1. O vacancy with added F near the amorphous Al2O3/amorphous InGaZnO4 interface, 1.4 Å into the amorphous Al2O3 from interface 2: HISS (remark: one site in one model; a nearby site is lower; a lower state of another sort isn't counted; a lower structure may be missing; not checked against measurements) passivation reaction energy (negative if exothermic) exchanging atoms with F2 molecules (Fermi level at mid-gap of amorphous InGaZnO4) -3.73 eV, passivation reaction energy (negative if exothermic) from HF, releasing 1/2 H2 (Fermi level at mid-gap of amorphous InGaZnO4) -0.69 eV
2. an O vacancy with added F near the interface of amorphous SiO2 on amorphous InGaZnO4 (model 2), 0.4 Å into the amorphous SiO2 from interface 1: r2SCAN (remark: one site in one model; includes a wider rearrangement of the stack; not checked against measurements) passivation reaction energy (negative if exothermic) exchanging atoms with F2 molecules (Fermi level at mid-gap of amorphous InGaZnO4) -5.92 eV, passivation reaction energy (negative if exothermic) from HF, releasing 1/2 H2 (Fermi level at mid-gap of amorphous InGaZnO4) -3.10 eV